Calculated properties

compound & symmetry & system & functional & result & experiment \\
\hline
AuSnAs & Cc & - & optB86b-vdW & cell volume per atom 25 Å^3/atom & - \\
Nb$_{7}$Se$_{2}$ & I4/mmm, #139 & - & linear response in r2SCAN & total EPC strength 0.76 & - \\
CaHf2SeS3 & Pm & - & r²SCAN & lowest of the three principal plasma energies 1.79 eV; solar absorptance of a flat surface 57 %; quasi-static Q$_{LSPR}$ (−ε$_{1}$/ε$_{2}$) at 633 nm 0.00; spectral reflectance at 633 nm 12 %; visible light transmittance of a film 10 nm thick 77 %; reflectance contrast between polarisations at 633 nm 26 points & - \\
Ca7SCl12 & R-3 & temperature: 300 & Boltzmann equation in PET-MAD, on a structure that the potential relaxed and DFT didn't & proportion of lattice thermal conductivity due to interband phonon tunnelling at 300 K (Boltzmann transport, machine-learned interatomic potential) 19 %; relative contribution of four-phonon processes to the scattering of heat-carrying modes at 300 K, from the Boltzmann transport equation with a machine-learned potential 15 %; thermal-conductivity-weighted median phonon mean free path at 300 K from the BTE with a machine-learning interatomic potential 23.2 nm & - \\
LiCN & Pmmn, #59 & - & r²SCAN & net magnetization 0.0 μ_B/atom & - \\
Pb$_{2}$SeBr$_{2}$ & P$\bar{3}$m1, #164 & - & r2SCAN+rVV10 & static ε$_{r}$ 36 & - \\
CdAlCl$_{4}$ & C2/m, #12 & - & r²SCAN & optical permittivity ε$_{opt}$ 2.93 & - \\
Ca2PbMoO6 & R3 & - & r²SCAN & cell volume per atom 14 Å^3/atom & - \\
SrBi2O4 & C2/m & - & GGA-PBEsol & density 7.44 g/cm^3 & density = 7.392 g/cm³ (from XRD lattice parameters) \\
Cs$_{2}$TaSbO$_{6}$ & P2$_{1}$/m, #11 & - & r²SCAN & net magnetization 0.0 μ_B/atom & - \\
Ca$_{2}$N & R$\bar{3}$m, #166 & - & phonons alone in r2SCAN, at 300 K & electronic mean free path ℓ at T = 300 K calculated with r²SCAN 34.3 nm & - \\
NiSbAs & Cc, #9 & - & r²SCAN & static ε$_{r}$ 33 & - \\
Cd$_{2}$SiO$_{4}$ & Fddd, #70 & - & r²SCAN & highest hole effective mass in any crystal direction 4.17 m_0; separation ΔE between the top valence band and the next lower band at the hole band edge 0.12 eV; minimum interband spacing to the next-higher band over near-edge electron states 3.57 eV; minimum VB1–VB2 splitting over states near the VBM 0.00 eV & - \\
LiAl$_{3}$ & I4/mmm, #139 & - & r2SCAN, for the best-conducting or the mean polarisation & lowest plasmon energy for the most conductive or the average polarisation 14.79 eV & - \\
YGe2 & Cmcm & - & r²SCAN & cell volume per atom 22 Å^3/atom & - \\
KI & P6$_{3}$/mmc, #194 & - & a symmetry test for piezoelectricity & abs(d$_{33}$) 0.0 pC/N; maximum electromechanical coupling coefficient k_t² 0.0 %; highest longitudinal piezoelectric charge constant 0.0 pC/N; maximum longitudinal piezoelectric stress coefficient 0.00 C/m2; maximum effective transverse piezoelectric coefficient e$_{31}$,f 0.00 C/m2; largest g$_{33}$ over all crystal orientations 0 mV m/N & - \\